## Y2OI3 (C2/m, no. 12)
r2SCAN+rVV10 shifted to the HSE06 gap results
computed absorption onset relative to the band gap: 0.50 eV
photon energy hν at the 10 per micron onset of direct absorption: 1.58 eV
direct absorption coefficient at 589 nm: 1.0 per μm
theoretical maximum power conversion efficiency of a 0.5 μm thick solar cell from direct absorption: 15.3 %

## Zr2MnAu (P4/mmm, no. 123)
DFT (r2SCAN) results
Mn NQCC (absolute value): 8.04 MHz
highest zero-field quadrupole resonance frequency of the Mn nuclei: 2.41 MHz

## K5Cl4F (I4/mmm, no. 139)
r2SCAN+rVV10 results
distance to the convex hull: 49 meV per atom
cohesive energy: 3.45 eV per atom
calculated density: 2.09 g/cc

## CsPtIO6 (P312, no. 149)
DFT (r2SCAN) results
shortest I–O bond length: 1.91 Å
shortest Pt–O bond length: 2.01 Å
shortest Cs–O bond length: 3.04 Å